Simulation summary

SrCa2Au3(101) slab (P4/mmm), 13.8 Å thick film by DFT (PBEsol) → average DOS within approximately ±0.2 eV of the Fermi level 0.671 states/eV per atom
Bi2Ge3O9 (P6_3/m), Ag_Bi center, 1/4 substitution by hybrid DFT (HSE06) → calculated largest gap near E_F 3.122 eV, calculated E_LUMO − E_HOMO 1.471 eV, cell spin magnetic moment 2 μ_B, largest atomic spin magnetic moment 0.639 μ_B
Y2HfO5 (Cmcm), (001) surface, 10.8 Å film by DFT (r2SCAN) → average nearest-neighbor distance ⟨d_NN⟩ 2.089 Å, distance between the top and bottom atomic planes of the slab 8.761 Å, shortest interatomic distance 1.952 Å
WV3Se8 (Cm) by rVV10 → formation enthalpy -0.59 eV per atom
Cs2TeCl4I2 (I4/mmm) by TASK → E_onset (α = 10 μm⁻¹) 2.701 eV, reflectance (589 nm) 14.95 %, n at 589 nm 2.261, optical extinction coefficient at a wavelength of 589 nm 0.000, n at 193 nm 1.741, optical extinction coefficient at a wavelength of 193 nm 1.469
lithium tetracyanoborate (P-43m), Al_B center, 1/4 substitution by hybrid DFT (HSE06) → calculated largest gap near E_F 7.734 eV, calculated E_LUMO − E_HOMO 7.734 eV
PtNiCu6(010) slab (C2/m), 5.5 Å thick film by DFT (r2SCAN) (remark: doubtful) → average DOS within approximately ±0.2 eV of the Fermi level 0.537 states/eV per atom
europium hafnate pyrochlore, v_Eu^{×} center, simulation box of 44 atoms by hybrid DFT (HSE06) → cell spin magnetic moment 39 μ_B, largest atomic spin magnetic moment 5.971 μ_B
Cs2SrZn2Se4 (C2/m), (010) surface, 8.5 Å film by hybrid DFT (HSE06) → surface energy per unit area 0.41 J/m^2
Y2Ni4ZnAs3 (P-4m2), v_Ni^{×} center (site 2 of 3), simulation box of 30 atoms by DFT (r2SCAN) → average displacement of first-nearest-neighbor atoms away from the defect site -0.025 Å, maximum change in position of a host atom 0.050 Å
MgZn3W4O16 (P2), v_O^{×} center (site 1 of 8), simulation box of 24 atoms by M08-HX (remark: doubtful) → calculated largest gap near E_F 3.878 eV
FeNi2(001) slab (Cmcm), 8.7 Å thick film by hybrid DFT (HSE06) → calculated bandgap energy 0.00 eV
Li2MnSiO4 (Pmn21), Cu substituting for Mn, 1 in 4 by DFT (r2SCAN) (remark: doubtful: the moment doesn't fit the electron count, so bands are partly filled on this k-mesh) → cell spin magnetic moment 15.82 μ_B, largest atomic spin magnetic moment 4.231 μ_B
InAl4N2P3 (Cm) by vdW-DF2 → average volume per atom 18.4 Å^3/atom
Ga2Al4As3Sb3 (Pm), v_Al^{×} center (site 3 of 4), 24-atom cell, μ_i = μ_i(pure element) by PET-OMat-S (machine-learned potential) → ΔE_f 2.01 eV
Nb5Bi (C2/m), Sn_Bi center, 1/4 substitution by HSE12s → average DOS within approximately ±0.4 eV of the Fermi level 0.620 states/eV per atom
Sr2CuGa (R3m) by HISS → calculated bandgap energy 0.00 eV
Mo2GaB(11-20) slab (P6_3/mmc), 7.7 Å thick film by DFT (PBEsol) → surface energy per unit area 3.02 J/m^2
Ge9C (Imm2) by vdW-DF2 (remark: doubtful: it includes the strain energy of another functional's geometry) → formation enthalpy 0.30 eV per atom
Cd3HgSSe3 (Amm2) by B1WC (remark: doubtful: it includes the strain energy of another functional's geometry) → alloy formation enthalpy from the Amm2 parent compounds Cd4SSe3 and Hg4SSe3 7.496 meV per atom
WPt14Pd (P4/mmm), neutral W-on-Pt antisite (site 2 of 5), 32-atom cell by optB86b-vdW → average DOS within approximately ±0.4 eV of the Fermi level 1.139 states/eV per atom
Mg2Hf2CuAgZn2 (P-4m2) by DFT-LDA (remark: doubtful: it includes the strain energy of another functional's geometry) → alloy formation enthalpy from the F-43m parent compounds MgHfCuZn and MgHfAgZn 1.114 meV per atom
ZrTi2PdO (I4/mcm), Cl_O center, 1/6 substitution by DFT (r2SCAN) → average DOS within approximately ±0.4 eV of the Fermi level 0.801 states/eV per atom
RbNaMg2P2 (P4mm) by PET-OMat-S+D3(BJ) (machine-learned potential) → elastic modulus C44 9.96 GPa, isotropic Poisson ratio (VRH) 0.247